interstitial Fe in amorphous Al$_{2}$O$_{3}$ (averaged over cells with only the lowest-energy site of each counted) was studied in HSE06 on r²SCAN geometries (remark: not checked against measurements; a learned potential made the glass), where its transition level above valence band (+3/+2) equals 1.22 eV, its transition level above valence band (+2/+1) equals 4.18 eV and its transition level above valence band (+1/-1) equals 4.60 eV.

Si-site C paired with Si-site Al in β-Si$_{3}$N$_{4}$ (spin magnetic moments of 2 and 1 μB in charge states +1 and 0, respectively) was studied in DD-r²SCAN + one-dimensional multiphonon theory with HSE06 coupling (remark: the same atoms are lower as another defect; from an extrapolated curve; such values missed their lab check badly, and real capture can be far faster), where its direct multiphonon capture cross-section at 300 K (hole capture at charge 0) equals 2.1e-15 cm².

the reaction RhCp(CO)2* → Rh(cyclo[CCHCHCHCH])(CO)2* + H* on Rh(211) precovered with 7.9 O per nm² (1.78 nm² cell) was studied in optB88-vdW//rev-vdW-DF2 (remark: the same calculation in rev-vdW-DF2 missed its lab check on clean surfaces' barriers; the layer rearranges into a higher form than its reference, and a lower one may exist; an adsorbate's ring lies on the surface, and has nearly left its metal), where its activation barrier from the adsorbed reactant equals 0.76 eV.

Within harmonic transition-state theory on r²SCAN+rVV10//rev-vdW-DF2, the elementary step Al(N(CH3)2)3* + RuCl2(CO)3* → Al(N(CH3)2)3Cl* + RuCl(CO)3* on RuAl(110) with mixed Al/Ru termination (remark: the same calculation in rev-vdW-DF2 missed its lab check on barriers; the saddle is only one stage's, and another may be higher; a much lower path may exist; DFT didn't follow the whole path; the slab's lower magnetic state isn't used) is found to have a log10 of the forward rate constant in s⁻¹ (200 °C, per site at unit coverages) of -22.3, a log10 of the forward rate constant in s⁻¹ (300 °C, per site at unit coverages) of -16.1, a log10 of the forward rate constant in s⁻¹ (400 °C, per site at unit coverages) of -11.7 and a log10 of the backward rate constant in s⁻¹ (300 °C, per site at unit coverages) of -19.2.

Cl hopping between interstitial positions in NbAl$_{3}$ (I4/mmm, no. 139) (direction of maximum diffusivity, which lies in the (001) plane) was studied in r²SCAN+rVV10 + harmonic transition-state theory on rescaled r²SCAN geometries and vibrations (remark: not checked against measurements; most of the impurity would be trapped at vacancies, so a measured diffusivity would be lower), where its log10 of the diffusivity in m²/s (100 °C) equals -16.1, its log10 of the diffusivity in m²/s (400 °C) equals -12.0, its log10 of the diffusivity in m²/s (800 °C) equals -10.1, its activation energy of diffusion (Arrhenius slope at 400 °C) equals 0.69 eV and its log10 of the diffusion prefactor D0 in m²/s (400 °C) equals -6.9.

the aqueous-phase Si–N bond cleavage of Si(SiH$_{3}$)$_{3}$–NHSiH$_{3}$ (Si-rich nitride cluster) by OH⁻ ion (3 extra explicit H2O, [etchant] = 1 M, associative pathway) was studied in r²SCAN-D4/SMD//B3LYP-D4 (remark: this method missed its lab check; ωB97M-V's Si-N barriers are far below those from measured etch rates), where its Gibbs energy barrier at 25 °C (largest rise from the reactants or any minimum reached first) equals 57.0 kJ/mol and its log10 of the Eyring rate per bond in s⁻¹ (25 °C, 1 mol/L of etchant) equals 2.8.

Within DFT (r2SCAN), Mg at the Σ11 symmetric tilt grain boundary of bcc Mo with boundary plane (113) and tilt axis [1$\bar{1}$0] (one segregated atom for every 0.99 nm² of boundary) (remark: not checked against measurements) is found to have a free-surface segregation energy from a substitutional site in bulk Mo (negative if bound) (solute left where the cleavage finds it) of -1.69 eV.

Ta(NMe2)5 adsorbed on Ge(100)-(2×1), with one OH and one H on each dimer, and every OH on the same side of the row (coverage 0.78 per nm², reacted: split into TaC8H25N4O (with OH from the surface, unbound) and C2H6N (on Ge), 1 Ta-N bond opened) was studied in RPBE-D3//r²SCAN+rVV10 (remark: not checked against measurements; other products may be lower), where its reactive adsorption energy from the gas (negative if exothermic) equals -1.07 eV.

One triplet O2 molecule in a-Nb$_{2}$O$_{5}$ (guest at the transition state in a single cell's bottleneck, centred 1.9 Å from the closest atom of the undisturbed network, shortest nonbonded contact O···O = 2.32 Å) was studied in r²SCAN+rVV10 (remark: a learned potential made the glass; the search can miss sites where the gas takes an electron or reacts; what the saddle joins is unconfirmed; the top is approximate, as no saddle converged), where its Bader charge of the molecule equals -0.16 e, its share of the free molecule's spin that stays on it equals 0.90, its bond length in the molecule equals 1.234 Å, its largest displacement of an atom of the glass equals 0.81 Å and its strain energy of the glass equals 0.94 eV.

Within r²SCAN on HSE06 geometries, Al-site Mn in w-AlN (charge -1, spin 5/2, about C3v symmetry, nucleus: Al with 4 N at 1.85 to 1.90 Å, 3.09 Å from the atom with the most spin, mean of 3 alike) is found to have a quadrupole coupling eQVzz/h of ²⁷Al of -2.53 MHz and a net spin on the atom (in its Voronoi cell) of 0.007 electrons.

The band of the Mo-F stretch of F bonded to Mo (the lower in wavenumber of 2 such; one mode per cell) at the reacting site after the step O-H* + MoF6 → O-MoF5* + HF on hydroxylated α-Al2O3(0001), with 15.3 bridging OH per nm² (1.4 nm² cell) was studied in DFT (PBEsol) (remark: such values missed their lab check in r2SCAN+rVV10; the product may have lower forms; less sure, as it couples to atoms that were held), where its harmonic wavenumber equals 560 cm-1.

Within ωB97M-V/SMD//B3LYP-D4, the second intermediate in the aqueous cleavage of the Zr-O bond of Zr(OSiH3)2(OH)-OSiH3 (a cluster model of a silicate of Zr) by H3PO4 (3 further explicit waters, etchant at 1 mol/L, a path on which the metal first binds the new group; at this point: with the bond whole and a new group other than water on the metal) is found to have a Zr-O Wiberg bond order (bond to the leaving group) of 0.31, an intrinsic atomic orbital charge on the central Zr of 1.76 e and an intrinsic atomic orbital charge on the leaving O of -0.86 e.

Within r²SCAN+rVV10, the reaction O-H* + Si2Cl6 → O-Si(SiCl3)Cl2* + HCl (first ligand exchange; SiCl3 = trichlorosilyl) on α-quartz SiO2(10-10) with 7.6 vicinal silanols per nm² (1.31 nm² supercell) is found to have a highest occupied level of the slab (before the step, relative to vacuum) of -8.50 eV, a lowest unoccupied level of the slab (before the step, relative to vacuum) of -2.06 eV, a highest occupied level of the slab (after the step, with any gaseous product gone, relative to vacuum) of -7.93 eV and a lowest unoccupied level of the slab (after the step, with any gaseous product gone, relative to vacuum) of -1.90 eV.

Within r²SCAN on r²SCAN+rVV10 geometries, intact adsorbed iPrOH on bare anatase TiO2(101) (coverage 0.86 per nm²) is found to have a shift of the vacuum level by the adsorbate (relative to the adsorbate-free surface) of -0.71 eV.

an interstitial metal atom, Mn, in organosilicate low-k dielectric (SiCOH) with [CH3]/[Si] = 2/3 (charge state +1, ground-state site in each structural model, averaged over models) was studied in DFT (r2SCAN) (remark: the glass is a bond-switching model), where its Bader charge of Mn equals 1.04 e and its net spin moment equals 5.5 μB.

A Ga atom (neighbours O at 1.79, 1.87 and 1.96 Å; nearest metal Zn at 2.92 Å; 3.05 Å from the defect) with the most spin in its sphere at an O vacancy holding one H (charge 0; as H on metal; the missing O was bonded to 3 In and 1 Zn; nearest metals Zn at 1.8 Å, In at 2.2 Å, In at 2.4 Å, In at 2.6 Å and Zn at 3.0 Å) in amorphous InGaZnO4 was studied in DFT (r2SCAN) (remark: a learned potential made the glass; it may ionize in a larger cell; this form is never the stable one in HSE06), where its net s spin on the atom (in its PAW sphere) equals 0.130 electrons, its net p spin on the atom (in its PAW sphere) equals 0.108 electrons and its net d spin on the atom (in its PAW sphere) equals 0.006 electrons.

interstitial O in the Ru(10$\bar{1}$1) subsurface (weakest-bound of 7 O_ads per cell (10.6 nm⁻²) taken to its lowest-energy O_sub site ≤ 2.15 Å deep, the rest remaining O_ads) was studied in BEEF-vdW on rescaled rev-vdW-DF2 geometries (remark: the same calculation in rev-vdW-DF2 missed its lab check on pure metals; a host atom moved far off its site), where its energy relative to O on the surface equals 2.10 eV.

Within HSE06 ΔSCF on r²SCAN geometries, Cu on Si's site in zinc-blende SiGe (F-43m) (an ordered alloy, charge -3, atom: Ge with 1 Cu at 2.29 Å and 3 Si at 2.39 Å, 2.3 Å from the defect) (remark: such values missed their lab check; one k-point can split like atoms by about 0.3 eV) is found to have a core-level Ge 2p binding-energy shift (relative to the perfect crystal) of -1.60 eV.

interstitial Ni in amorphous Y$_{2}$Si$_{2}$O$_{7}$ (charge state 0, averaged over cells) was studied in PBEsol on r²SCAN geometries (remark: not checked against measurements; a learned potential made the glass; may be too low, as a lower state was found), where its barrier to migrate 10 Å from its lowest site equals 1.61 eV.

gaseous Y(OAc)3 (name: tris(acetato)yttrium) was studied in ωB97X-D3(BJ), where its Y-O distance (center to ligand) equals 2.291 Å, its smallest O-Y-O angle equals 57 degrees and its largest O-Y-O angle equals 145 degrees.

An In atom (bonded to 6 O; 3.76 Å from the defect) at an O vacancy holding one H (charge -1; as H on metal; the missing O was bonded to 4 In; nearest metals In at 2.0 Å, In at 2.2 Å, In at 2.3 Å, In at 2.4 Å and Zn at 3.3 Å) in amorphous In-Zn-O with In:Zn = 5:1 was studied in DFT (r2SCAN) (remark: not checked against measurements; a learned potential made the glass; it may ionize in a larger cell; metals trap two of the electrons, and in HSE06 such forms are almost never as stable as charge +1; without the cell's charged background, about 0.2 eV higher per unit of positive charge; with the core hole its sign may differ), where its initial-state In 1s binding-energy shift (relative to its element's mean in the defect-free film) equals -0.22 eV and its initial-state In 1s binding-energy shift (relative to the same atom without the defect) equals -0.09 eV.

Within rev-vdW-DF2, the reaction CCHCH$_{2}$CHCCH$_{2}$CH$_{2}$CO* + O* → CCHCH$_{2}$CHCCHCH$_{2}$CO* + OH* on the Pt(111) surface (remark: this method missed its lab check) is found to have an activation barrier from the separately adsorbed reactants of 1.49 eV.

La/Cl co-substituted polar orthorhombic Hf$_{0.5}$Zr$_{0.5}$O$_{2}$, La at 6.25% of the cation sublattice and Cl at 3.12% of the anion sublattice (zero stress, single Hf$_{15}$Zr$_{15}$La$_{2}$O$_{62}$Cl$_{2}$ SQS, single domain, axis 1 ∥ long axis, axis 3 ∥ P (fluorite reference)) was studied in r²SCAN+rVV10 (remark: not checked against measurements), where its elastic constant C11 equals 352 GPa, its elastic constant C22 equals 349 GPa, its elastic constant C33 equals 342 GPa, its elastic constant C23 equals 118 GPa, its elastic constant C13 equals 100 GPa and its elastic constant C12 equals 143 GPa.

the reaction SiH3N(CH3)2* → N(CH3)2* + SiH3* on Si-terminated tetragonal WSi2(112) precovered with 4.8 CH3 per nm² (1.24 nm² cell) was studied in harmonic transition-state theory on r²SCAN+rVV10//rev-vdW-DF2 (remark: the same calculation in rev-vdW-DF2 missed its lab check on clean surfaces' barriers; the layer rearranges into a higher form than its reference, and a lower one may exist; may be too fast, as any rise to the separated fragments isn't counted), where its log10 of the forward rate constant in s⁻¹ (200 °C) equals -1.4, its log10 of the forward rate constant in s⁻¹ (300 °C) equals 0.6, its log10 of the forward rate constant in s⁻¹ (400 °C) equals 2.0 and its log10 of the reaction probability per collision from the gas (300 °C, if the layer doesn't block it) equals -13.3.

Within rev-vdW-DF2, a bilayer of GaSe-type Ga2SSe (Se-Ga-Ga-S from the bottom) on HfS2 in AbC AccA stacking (atomic planes listed from the bottom, A/B/C for anions, layers strained to share one in-plane unit cell) (remark: not checked against measurements) is found to have a theoretical band gap of 0.8 eV.

Within r²SCAN+rVV10 on rev-vdW-DF2 geometries, an ordered monolayer of the amine C18H39N (R-NH2 → RNH2*, R = octadecyl) on clean Ta(110) (3.72 molecules per square nanometre, with 2 in the computational cell) (remark: not checked against measurements) is found to have a reaction energy per molecule (from the uncoated surface and the gas, negative if favourable) of -2.65 eV and a work function of the uncoated surface of 5.01 eV.

the reaction 1/3 [CuCl]3(g) + 1/2 SiH4(g) → Cu(s) + 1/2 SiCl2(g) + H2(g) was studied in ωB97M-V with measured sublimation enthalpies (remark: this method missed its lab check), where its reaction enthalpy at 298 K equals -0.13 eV.

Within harmonic transition-state theory on optB88-vdW//rev-vdW-DF2, surface decomposition of SiCl$_{2}$N(CH$_{3}$)$_{2}$* to SiClN(CH$_{3}$)$_{2}$* + Cl* on the Si termination of Mo$_{5}$Si$_{3}$(110) (remark: the same calculation in rev-vdW-DF2 missed its lab check on barriers) is found to have a log10 of the forward rate constant in s⁻¹ (200 °C) of 8.0, a log10 of the forward rate constant in s⁻¹ (300 °C) of 8.9, a log10 of the forward rate constant in s⁻¹ (400 °C) of 9.6 and a log10 of the backward rate constant in s⁻¹ (300 °C, per site at unit coverages) of 2.7.

Within B3LYP-D4/C-PCM, aqueous SiF3-SiH2BH3⁻ (reactant, before attack at the bond written as a dash) (remark: continuum solvation is poor at so high a charge) is found to have a Si-Si distance (bond to the leaving group) of 2.332 Å.

Within DFT (r2SCAN), a Zn atom (bonded to 4 O; 3.82 Å from the defect) at interstitial H (charge -1; as a hydroxyl; nearest metals Zn at 2.5 Å, Zn at 2.7 Å, Zn at 2.8 Å, Zn at 2.8 Å and Ga at 3.0 Å) in amorphous oxide with a metal composition of In:Ga:Zn = 1:1:4 (remark: such values missed their lab check; a learned potential made the glass; metals trap two of the electrons, and in HSE06 such forms are almost never as stable as charge +1) is found to have a quadrupole coupling C_Q of ⁶⁷Zn of 16.1 MHz and a field-gradient asymmetry η of 0.86.

charge-compensated Sc-doped tetragonal HfO$_{2}$ (P42/nmc) with Sc on 6.25% of cation sites and vacancies on 1.56% of O sites (in-plane lattice fixed to the polar phase's (111) plane at -3% biaxial strain, most stable orientation of this phase, one Hf$_{30}$Sc$_{2}$O$_{63}$ special quasirandom structure) was studied in HSE06 on r²SCAN+rVV10 geometries (remark: not checked against measurements; the tetragonal cell is distorted, and is tetragonal only on average), where its highest filled level relative to the polar Pca21 film's (aligned at the anions) equals -0.12 eV and its lowest empty level relative to the polar Pca21 film's (aligned at the anions) equals 0.43 eV.

the first-order saddle point on the gas-phase protolysis pathway from RuCl4 + HCOOH to Ru(HCOO)Cl3 + HCl (on the triplet potential energy surface) was studied in ωB97X-D3(BJ), where its magnitude of the imaginary frequency equals 185 cm-1, its total Hirshfeld charge on the first reactant's atoms equals 0.10 e and its net spin population on the first reactant's atoms equals 1.90.